According to r²SCAN, an In atom (with a share of the trapped electrons; neighbours O at 2.21, 2.21, 2.24 and 2.29 Å; nearest metal In at 3.14 Å; 1.76 Å from the defect) at an O vacancy (charge 0; the missing O was bonded to 3 In; nearest metals In at 1.8 Å, In at 1.9 Å, In at 2.3 Å, Ga at 3.2 Å and Zn at 3.6 Å) in low-density a-InGaZnO4 model with ρ = 4.75 g·cm⁻³ (remark: not checked against measurements; a learned potential made the glass; with the core hole its sign may differ) has an initial-state In 1s binding-energy shift (relative to its element's mean in the defect-free film) of 0.59 eV and an initial-state In 1s binding-energy shift (relative to the same atom without the defect) of 0.43 eV.
At the a collision-limit estimate on r²SCAN-D4//PBE0-D3(BJ) level, the gas-phase reaction Cu(tfac)2 → Cu(tfac) + tfac (tfac: trifluoroacetylacetonato) (remark: not checked against measurements) shows a log10 of an upper bound on the high-pressure rate constant in s⁻¹ (200 °C) of -16.3, a log10 of an upper bound on the high-pressure rate constant in s⁻¹ (300 °C) of -9.8 and a log10 of an upper bound on the high-pressure rate constant in s⁻¹ (400 °C) of -5.2.
At the r²SCAN ΔSCF level, an added C atom (bonded to 1 N at 1.34 Å, 2 Ti at 1.94 to 2.11 Å and 1 Zr at 2.38 Å; 0.8 Å outside the electrode's outer plane) at C on O's site (0.8 Å outside the electrode's outer plane) in a stack of (010)-oriented monoclinic ZrO2 between two (001)-oriented TiN electrodes with O added at an areal density of 5.5 nm⁻² (remark: atoms' shifts narrowly missed their lab check; one small model of the interface; includes a wider rearrangement of the stack; atoms move off their sites; the oxide's binding energies are probably too high) shows a core-level C 1s binding energy (from the Fermi level, calibrated to one measured line) of 282.52 eV.
According to PBEsol + Landauer transport, H in the Σ11 (332) symmetric grain boundary with a [1-10] tilt axis in bcc Mo (interstitial solute, areal density 4.3 nm⁻²) (remark: the same calculation in r2SCAN missed its lab check on pure metals' clean boundaries; may not be converged) has a specific resistance added to the clean boundary's of -0.009 fΩ m², a specific resistance of 0.877 fΩ m², a mean electron reflection probability of 52.2 % and a Landauer conductance per area of 0.5951 ×10¹⁵ S/m².
At the RPBE level, Al-substituting Ag at the [001] symmetric tilt Σ5 (310) grain boundary in CsCl-type NiAl (one impurity atom per 0.78 nm²) (remark: not checked against measurements) shows a Rice-Wang change in the work of separation per solute atom (negative if embrittling) (solute at its most stable site on either fracture surface) of -0.61 eV.
According to r²SCAN + Landauer transport, the fcc Ir(111)/Ir(111) interface with 12.1 × 10¹⁴ N atoms/cm² between the two sides (lower layer first, close-packed directions parallel, aligned electrodes) (remark: this method missed its lab check on sharp joins of pure metals; an idealized interface) has a specific resistance of 1.04 fΩ m², a mean electron reflection probability of 66.4 % and a Landauer conductance per area of 0.6363 ×10¹⁵ S/m².
At the RPBE at r²SCAN's lattice level, a substitutional boron impurity at the silicon site in 4H-silicon carbide (4H polytype, charge -1, C3v symmetry, local vibrational mode: the 3rd highest of 3, mostly of atoms other than the defect's B, in a phonon gap) (remark: its lab check passed, but had no case like this) shows a harmonic wavenumber of 683 cm-1.
At the ωB97M-V/SMD//B3LYP-D4 level, the third transition state in the aqueous cleavage of the Sn-O bond of Sn(OH)3-OSn(OH)3 (a cluster model of SnO2) by H2SO4 (3 further explicit waters, etchant at 1 mol/L, its parts already together, a path on which the metal first binds the new group; at this point: Sn-O breaks) shows a Sn-O Wiberg bond order (bond to the leaving group) of 0.06, an intrinsic atomic orbital charge on the central Sn of 1.98 e and an intrinsic atomic orbital charge on the leaving O of -0.71 e.
At the r²SCAN level, interstitial Ar in Al3Sc (Pm-3m) (most stable site, Ar takes a site of Al and pushes that atom out, Ar next to 9 Al and 4 Sc, host Al displaced off the lattice sites, Ar taken from Ar gas) (remark: not checked against measurements; the small cell strains the interstitial, raising its energy) shows a solution energy (without zero-point energy) of 7.97 eV and a solution energy (with zero-point energy) of 7.99 eV.
According to HSE06 on r²SCAN geometries, a Ga atom (bonded to 4 O; 3.76 Å from the defect) at interstitial H (charge +1; as a hydroxyl; nearest metals Ga at 2.5 Å, Ga at 2.6 Å, Ga at 2.6 Å, Ga at 3.2 Å and Ga at 3.3 Å) in amorphous Ga2O3 (remark: such values missed their lab check; a learned potential made the glass) has a quadrupole coupling C_Q of ⁷¹Ga of -8.0 MHz.
At the ωB97M-V/SMD//B3LYP-D4 with 12 explicit outer waters level, the one-electron reduction of [WO(OH)2(H2O)3]⁺ to [W(OH)3(H2O)3]⁺ with uptake of one H⁺ in water (remark: the method's mean absolute error on like measurements is 0.19 V) shows a standard reduction potential vs SHE of -0.72 V.
At the PBEsol on HSE06 geometries level, the complex formed by a substitutional tin impurity at the hafnium site and the hydrogen interstitial in baddeleyite-type hafnium oxide (charge 0, spin 1/2, about C1 symmetry, nucleus: O with 3 Hf at 2.12 to 2.20 Å and 1 Sn at 2.24 Å, 2.24 Å from the atom with the most spin) (remark: this charge is never the stable one) shows an isotropic ¹⁷O hyperfine coupling a of -89.2 MHz, an axial ¹⁷O hyperfine coupling b (A∥ = a + 2b) of -12.1 MHz, a quadrupole coupling eQVzz/h of ¹⁷O of -1.24 MHz and a net spin on the atom (in its Voronoi cell) of 0.093 electrons.